Calculated properties

gas-phase elimination of atomic chlorine from SiHCl$_{2}$⁺ yielding SiHCl⁺; ωB97M-V//ωB97X-D3(BJ) (remark: not checked against measurements); ΔE of dissociation at 0 K 4.69 eV
the gas-phase dissociation Si(nPr)F3⁺ → SiF3⁺ + nPr; ωB97M-V//ωB97X-D3(BJ) (remark: not checked against measurements); ΔE of dissociation at 0 K 2.69 eV
the gas-phase dissociation HfBr3⁺ → HfBr2⁺ + Br; ωB97M-V//ωB97X-D3(BJ) (remark: not checked against measurements); ΔE of dissociation at 0 K 4.24 eV
gas-phase dissociation Ge(OEt)4⁻ → Ge(OEt)3⁻ + OEt; ωB97M-V//ωB97X-D3(BJ) (remark: not checked against measurements; a structure keeps a stray imaginary mode; the ion is at best metastable); ΔE of dissociation at 0 K 1.16 eV
the gas-phase dissociation SiEt2Cl2⁻ → SiEtCl2 + C2H5⁻; ωB97M-V//ωB97X-D3(BJ) (remark: not checked against measurements; the ion is at best metastable); ΔE of dissociation at 0 K 3.99 eV
unimolecular decomposition PF$_{2}$Cl⁻ → F + PFCl⁻ in vacuum; ωB97M-V//ωB97X-D3(BJ) (remark: not checked against measurements); ΔE of dissociation at 0 K 4.70 eV
the gas-phase dissociation Se(OH)(OEt)⁻ → Se(OEt) + OH⁻; ωB97M-V//ωB97X-D3(BJ) (remark: not checked against measurements); ΔE of dissociation at 0 K 1.85 eV
gas-phase dissociation TaMeCl⁻ → TaMe + Cl⁻; ωB97M-V//ωB97X-D3(BJ) (remark: not checked against measurements; a ground state's spin is unsure); ΔE of dissociation at 0 K 2.42 eV
Pt(CO)$_{2}$ + PH$_{3}$⁺ product channel in the gas-phase dissociation of Pt(CO)$_{2}$(PH$_{3}$)⁺; ωB97M-V//ωB97X-D3(BJ) (remark: not checked against measurements); ΔE of dissociation at 0 K 3.11 eV
gas-phase dissociation Ru(CO)2(CNMe)⁻ → Ru(CO)(CNMe)⁻ + CO, CNMe: methyl isocyanide; ωB97M-V//ωB97X-D3(BJ) (remark: not checked against measurements); ΔE of dissociation at 0 K 2.00 eV
gas-phase dissociation MoO2Me⁺ → MoO2 + CH3⁺; ωB97M-V//ωB97X-D3(BJ) (remark: not checked against measurements); ΔE of dissociation at 0 K 4.09 eV
gas-phase dissociation ZnMe2(NCMe)⁺ → ZnMe(NCMe) + CH3⁺, NCMe: acetonitrile; ωB97M-V//ωB97X-D3(BJ) (remark: not checked against measurements); ΔE of dissociation at 0 K 5.35 eV
I⁻ + AlH dissociation channel of isolated AlHI⁻; ωB97M-V//ωB97X-D3(BJ) (remark: not checked against measurements); ΔE of dissociation at 0 K 1.01 eV
gas-phase dissociation Mo(iPrCp)H⁺ → Mo(iPrCp)⁺ (rearranged) + H; ωB97M-V//ωB97X-D3(BJ) (remark: not checked against measurements; a ground state's spin is unsure); ΔE of dissociation at 0 K 2.57 eV
gas-phase dissociation ZnMeEt⁺ → ZnMe + C2H5⁺; ωB97M-V//ωB97X-D3(BJ) (remark: not checked against measurements); ΔE of dissociation at 0 K 2.41 eV
the gas-phase dissociation Ni(CO)3(NCMe)⁻ (in loosely held pieces) → Ni(CO)3⁻ + MeCN, NCMe: acetonitrile; ωB97M-V//ωB97X-D3(BJ) (remark: not checked against measurements; the double hybrid and the other functionals disagree); ΔE of dissociation at 0 K 0.43 eV